compound & symmetry & case & method & remark & E_f [eV] \\
\hline
HfGe2 & Cmcm & neutral B interstitial, 30-atom cell, Hf-rich & PBEsol & - & 2.44 \\
tetragonal CoNiSi4 (cobalt nickel silicide) & P4/mmm, no. 123 & neutral hydrogen interstitial, 24-atom supercell, referenced to the pure elements & LDA & doubtful: it includes the strain energy of another functional's geometry & 0.67 \\
In2GaAlN4 & P21 & neutral Al interstitial, 32-atom cell, from the pure elements & LDA & doubtful: it includes the strain energy of another functional's geometry & 4.04 \\
BiInSe3 & - & neutral Se vacancy (next to 3 Bi and 3 In) in a sheet, 35-atom cell, from the pure elements & MACE-MPA-0 (machine-learned potential) & - & 1.46 \\
In2AlNSb2 & P3m1 & neutral In vacancy (4-fold site), 24-atom cell, from the pure elements & PET-OMat-S (machine-learned potential) & - & 0.48 \\
Pt5Rh3 & I4/mmm & neutral O interstitial, 32-atom cell, Pt-rich & MACE-MPA-0 (machine-learned potential) & - & 1.38 \\
monoclinic ScIn3Al2N6 (scandium indium aluminum nitride) & Cm, no. 8 & neutral nitrogen self-interstitial, 36-atom supercell, referenced to the pure elements & PET-OMat-S+D3(BJ) (machine-learned potential) & - & 2.57 \\
hexagonal MoTaS4 (molybdenum tantalum sulfide) & P-6m2, no. 187 & neutral tantalum on the molybdenum site, 24-atom supercell, referenced to the pure elements & PET-OMat-S (machine-learned potential) & doubtful: it includes the strain energy of another functional's geometry & -0.63 \\
trigonal TaWMoN3 (tantalum tungsten molybdenum nitride) & P3m1, no. 156 & neutral carbon interstitial, 24-atom supercell, referenced to the pure elements & PBEsol & - & 4.05 \\
rhombohedral NaLiNb2O6 (sodium lithium niobium oxide) & R3, no. 146 & neutral oxygen vacancy (4-fold site), 40-atom supercell, referenced to the pure elements & SCAN & doubtful: it includes the strain energy of another functional's geometry & 6.09 \\
rhombohedral Pb2SSe & R-3m, no. 166 & neutral selenium on the sulfur site, 28-atom supercell, referenced to the pure elements & LDA & doubtful: it includes the strain energy of another functional's geometry & 0.25 \\
trigonal In2AlP3 (indium aluminum phosphide) & P3m1, no. 156 & neutral aluminum vacancy, 24-atom supercell, referenced to the pure elements & MACE-MPA-0 (machine-learned potential) & - & 3.63 \\
Hg2ZnTe3 & P1 & neutral Hg vacancy (site 4 of 4), 24-atom cell, from the pure elements & r²SCAN & - & 1.52 \\
cubic KLiTi4O8 (potassium lithium titanium oxide) & F-43m, no. 216 & neutral oxygen vacancy (3-fold site), 28-atom supercell, referenced to the pure elements & vdW-DF-C09 & doubtful: it includes the strain energy of another functional's geometry & 5.04 \\
Ru3Al & Fm-3m & neutral Ru vacancy (next to 8 Ru), 32-atom cell, Al-rich & r²SCAN & doubtful: it includes the strain energy of another functional's geometry & 0.81 \\
Li3Cd & Fm-3m & neutral Li-on-Cd antisite, 32-atom cell, Li-rich & PET-MAD-S 1.6 (machine-learned potential) & - & -0.04 \\